We ran DFT (PBEsol) on an As_Pd center (4-fold site) in palladium silicide (Pd₂Si) in P31m (1-in-18 replacement) and found that its substitution energy E_sub is 3.07 eV.

We ran HSE06 hybrid DFT on Ta substituting for V in Sr3V2O8 in R-3m (1 in 4) (remark: doubtful: it includes the strain energy of another functional's geometry) and found that its substitution energy E_sub is -0.26 eV.

When a Se_N center in Nb₅C₄N in R-3m (1-in-4 replacement) is calculated with SOGGA11 (remark: doubtful: it includes the strain energy of another functional's geometry), the substitution energy E_sub is 2.99 eV.

When a N_O center in La₄MnOS₆ in P6₃mc (1-in-4 replacement) is calculated with r2SCAN+rVV10 (remark: not the ground state), the substitution energy E_sub is 5.04 eV.

When P substituting for N (next to 5 Al and 1 Ga) in GaAl2N3 in P4/nmm (1 in 24) is calculated with r2SCAN+D3(BJ), the substitution energy E_sub is 5.86 eV.

We ran DFT (PBEsol) on a Cs_Ba center in BaW₂O₆ in C2/m (1-in-4 replacement) and found that its substitution energy E_sub is 4.17 eV.

We ran r2SCAN meta-GGA on Sn substituting for Ru in B2 RuAl in Pm-3m (1 in 16) and found that its substitution energy E_sub is 1.18 eV.

We ran r2SCAN+rVV10 on Mo substituting for Fe in FeAl3Si2 in Pbcn (1 in 4) and found that its substitution energy E_sub is 0.90 eV.

When a C_Ga center in hexagonal YGaO₃ in P6₃cm (1-in-6 replacement) is calculated with DFT-LDA (remark: doubtful: it includes the strain energy of another functional's geometry), the substitution energy E_sub is 5.71 eV.

We ran r2SCAN meta-GGA on Ir substituting for Si in β-Si3N4 in P63/m (1 in 18) and found that its substitution energy E_sub is 7.81 eV.

When Ti substituting for Zr in reidite (ZrSiO4) in I41/a (1 in 4) is calculated with r2SCAN+D3(BJ), the substitution energy E_sub is 2.48 eV.

We ran r2SCAN meta-GGA on Ag substituting for V (6-fold site) in V3B2 in P4/mbm (1 in 18) and found that its substitution energy E_sub is 4.99 eV.

We ran optB88-vdW on Sb substituting for Te (site 3 of 3) in Sr2GeTe4 in Ama2 (1 in 16) (remark: doubtful: it includes the strain energy of another functional's geometry) and found that its substitution energy E_sub is 1.46 eV.

When an Ag_Cu center in IrCu₂ in P-3m1 (1-in-18 replacement) is calculated with DFT-LDA (remark: doubtful: it includes the strain energy of another functional's geometry), the substitution energy E_sub is 0.46 eV.

We ran r2SCAN meta-GGA on a Ga_Mn center in EuCu₃Mn₄O₁₂ in Im-3 (1-in-8 replacement) (remark: not the ground state; doubtful) and found that its substitution energy E_sub is 0.14 eV.

We ran HSE06 hybrid DFT on Hg substituting for Cd (site 5 of 5) in Cd8Se3Te5 in Cm (1 in 16) and found that its substitution energy E_sub is 0.72 eV.

We ran DFT (PBEsol) on a Lu_Ba center (site 1 of 2) in barium titanate (BaTiO₃) in C222₁ (1-in-6 replacement) (remark: doubtful) and found that its substitution energy E_sub is 0.85 eV.

We ran r2SCAN meta-GGA on a Mo_I center (site 2 of 4) in NaAuI₄O₁₂ in P1 (1-in-8 replacement) and found that its substitution energy E_sub is -5.31 eV.

We ran SevenNet-0 (machine-learned potential) on La substituting for Y in Y2Pd4InGe3 in C222 (1 in 6) and found that its substitution energy E_sub is -0.30 eV.

We ran HSE06 hybrid DFT on a N_C center in Ti₃AlC in Cmcm (1-in-6 replacement) (remark: doubtful: it includes the strain energy of another functional's geometry) and found that its substitution energy E_sub is -1.90 eV.

We ran HSE06 hybrid DFT on a Ge_Ga center (5-fold site) in Ca₂Zn₄Ga₃Al in C222 (1-in-9 replacement) and found that its substitution energy E_sub is -0.23 eV.

When S substituting for P (site 1 of 3) in W2P3 in C2/m (1 in 18) is calculated with r2SCAN+SOC (remark: doubtful: it includes the strain energy of another functional's geometry), the substitution energy E_sub is -0.37 eV.

We ran SevenNet-0 (machine-learned potential) on an As_N center in Li₈N₂Te in I4₁md (1-in-8 replacement) and found that its substitution energy E_sub is -0.10 eV.

When As substituting for Mg in MgGeP2 in I-42d (1 in 8) is calculated with DFT (PBEsol) (remark: doubtful), the substitution energy E_sub is 2.65 eV.